{"formula": "tetragonal Zr3ScP2", "sg": "I4mm", "xc": "HSE", "electronic density of states near the Fermi level (within about 0.4 eV) [states/eV per atom]": 0.492}